Calculated properties

1. titanium cobalt silicide (TiCoSi4) (space group Amm2, no. 38): r2SCAN formation energy -0.19 eV/atom